Simulation summary

| Crystal | Symmetry | System | Functional | Result | measured |
|---|---|---|---|---|---|
| Au4InBi | R3 | - | GGA-PBEsol | formation enthalpy -0.07 eV atom⁻¹ | - |
| wurtzite ILi | - | - | GGA-PBE | lowest optical phonon frequency at Γ (imaginary shown as negative) 34.63 cm-1 | - |
| CNNbZr | P4/mmm | uniaxially strained by -1% along [100] | r²SCAN | computed energy band gap 0.00 eV | - |
| MoReSe₈W₂ | P3m1 | uniaxially strained by +1% along [11̄00] | PBE+D3(BJ) | mean transverse strain ε_trans -0.181 % | - |
| Bi₂O₆Sr | P3̄1m | uniaxially strained by +3% along [0001] | HSE06@PBE | computed Eg (direct) 2.954 eV | - |
| BGaN₃Y | Cmcm | - | HSE06@PBE | computed energy band gap 1.77 eV | - |
| rock-salt LiCl | Fm-3m | - | GGA-PBE | electron band mass 0.47 m_e | - |
| alpha-GaLiO₂ | - | uniaxially strained by -1.5% along [0001] | PET-OMat-S (machine-learned potential) | E_strain 1.410 meV atom⁻¹; uniaxial normal stress (compression negative) -3.232 GPa | - |
| MnNPSn | P3m1 | uniaxially strained by -0.5% along [11̄00] | MACE-MPA-0 (machine-learned potential) | volume per atom 16.7 Å^3/atom | - |
| CuI | P3m1 | biaxially strained by -2% in the (0001) plane | GLLB-SC | harmonic average of the effective mass of holes over crystal directions 0.568 m_e | unstrained CuI (F-43m): hole mass 1.4 m_e (from emission band temperature shift, exciton-electron collision emission) |
| AlAsBN | P3m1 | - | rev-vdW-DF2 | electronic density of states near the Fermi level (within about 0.4 eV) 0.252 states/eV per atom | - |
| Pb2Si6CGe7 | P3m1 | - | GGA-PBEsol | volume per atom 21.8 Å^3/atom | - |
| In2GaAlS6 | P-6m2 | - | GGA-PBE | harmonic average of the effective mass of holes over crystal directions 1.006 m_e | - |
| beta′-AuZn | - | - | GGA-PBEsol | electronic density of states near the Fermi level (within about 0.2 eV) 0.233 states/eV per atom; ⟨vF⟩ 15.21 10⁵ m/s | - |
| O₆SnSr₂Zr | P4/mmm | - | PW91 | volume per atom 14.3 Å^3/atom | - |
| CdSeTeZn | R3m | +2.4% biaxial (101̄0) strain at constant perpendicular cell length | GGA-PBE | E_strain 9.951 meV atom⁻¹; mean in-plane stress (negative in compression) 2.121 GPa | - |